Simulation summary

Pd5AuSn3 in No. 193, at p = 2.5 GPa by r²SCAN+SOC -> average DOS within approximately ±0.4 eV of the Fermi level 0.310 states/eV per atom
Pt3Ni5 in No. 119 by DFT-PBEsol -> calculated VBM–CBM gap 0.00 eV